| Crystal | Symmetry | Method | Remark | Result |
|---|---|---|---|---|
| tetragonal BaGa₂I₆(112) surface | No. 84 | r2SCAN+rVV10 | - | E_surf 0.18 J m-2 |
| monoclinic Cu₂CdGeTeS₃(010) surface | No. 8 | r2SCAN | on (010), next to Cu | ΔE‡_diss(H₂*, r²SCAN) 0.82 eV; r2SCAN E_act for surface dissociation of H₂ (gas-phase initial state) 0.756 eV; r2SCAN transition-state energy for H₂ dissociation 0.76 eV |